First-principles data

| Compound | Symmetry | System | Functional | Remark | D(E) averaged from about 0.2 eV below to about 0.2 eV above EF [states/eV per atom] |
|---|---|---|---|---|---|
| Nb2Mo3 | C2/m | (100) surface, 6.5 Å film | r²SCAN | doubtful | 1.019 |
| Ti2IrGe2 | C2/m | (001) surface, 8.4 Å film | HISS | - | 0.293 |
| Sc2MoMn | P4mm | (110) surface, 6.4 Å film | HISS | - | 0.591 |
| Sc3PtGa2Al3 | No. 189 | (10-10) face, 17.3 Å film | HSE06 | - | 0.330 |
| Hf2Rh6C | No. 225 | (1 1 1) face, 9.2 Å film | r²SCAN | - | 0.998 |
| BaLa2Co | No. 164 | (11-20) face, 6.1 Å film | r²SCAN | - | 1.291 |
| LaNi2Si2 | No. 129 | (1 0 0) face, 8.1 Å film | r2SCAN+rVV10 | - | 0.400 |
| PdCuZnAl | P4mm | (110) surface, 8.6 Å film | r2SCAN+D3(BJ) | - | 0.315 |